{"compound": "NiMg2O3", "space_group": "No. 164", "system": "(11-20)-oriented surface, 4.5 Å film", "method": "DFT-r2SCAN", "magnetic moment per atom [Bohr magnetons per atom]": 0.22}
{"compound": "Ga4Rh5Fe", "space_group": "No. 123", "system": "(110)-oriented surface, 6.3 Å film", "method": "r2SCAN+rVV10", "magnetic moment per atom [Bohr magnetons per atom]": 0.44}
{"compound": "VAgSrTe3", "space_group": "No. 11", "system": "(001)-oriented surface, 9.4 Å film", "method": "DFT (LDA)", "magnetic moment per atom [Bohr magnetons per atom]": 0.33}
{"compound": "MnB4", "system": "(010)-cut slab, about 11 Å thick, with C for the outermost B", "method": "DFT-HSE06", "remark": "doubtful", "magnetic moment per atom [Bohr magnetons per atom]": 0.29}
{"compound": "MnTa", "space_group": "No. 221", "system": "(110)-oriented surface, 6.4 Å film", "method": "r2SCAN+SOC", "magnetic moment per atom [Bohr magnetons per atom]": 0.63}
{"compound": "Cu4FeSe3S", "space_group": "No. 8", "method": "DFT-r2SCAN", "magnetic moment per atom [Bohr magnetons per atom]": 0.44}
{"compound": "CuTa2O6", "space_group": "P-1", "system": "(001) surface, 17.8 Å film", "method": "DFT-PBEsol", "remark": "not the ground state", "magnetic moment per atom [Bohr magnetons per atom]": 0.11}
{"compound": "Pd5V2", "space_group": "No. 15", "system": "(110)-oriented surface, 8.7 Å film", "method": "DFT-HSE06", "magnetic moment per atom [Bohr magnetons per atom]": 0.69}
{"compound": "MnGaSn", "space_group": "I4/mmm", "system": "(001) surface, 12.2 Å film", "method": "v2-sregTM", "magnetic moment per atom [Bohr magnetons per atom]": 0.78}
{"compound": "BiMoO4", "space_group": "No. 30", "method": "DFT-HSE06", "magnetic moment per atom [Bohr magnetons per atom]": 0.17}
{"compound": "Co2Cu5", "space_group": "C2/m", "method": "HSE12s", "magnetic moment per atom [Bohr magnetons per atom]": 0.56}
{"compound": "Cr2TeO6", "system": "(001) film, about 9 Å thick, with Se for the outermost O", "method": "rMGGAC", "remark": "doubtful", "magnetic moment per atom [Bohr magnetons per atom]": 0.03}
{"compound": "Fe2V3", "space_group": "No. 123", "system": "(110)-oriented surface, 8.1 Å film", "method": "DFT-PBEsol", "magnetic moment per atom [Bohr magnetons per atom]": 0.04}
{"compound": "MnNi3Ga2", "space_group": "P-3m1", "system": "(10-10) surface, 10.5 Å film", "method": "vdW-DF2", "magnetic moment per atom [Bohr magnetons per atom]": 0.62}
{"compound": "CrTa2S6", "space_group": "No. 12", "system": "2D slab, 1 layer", "method": "HSEsol", "magnetic moment per atom [Bohr magnetons per atom]": 0.31}
{"compound": "Pt3CoFe2", "space_group": "No. 10", "method": "DFT-PBEsol", "magnetic moment per atom [Bohr magnetons per atom]": 1.46}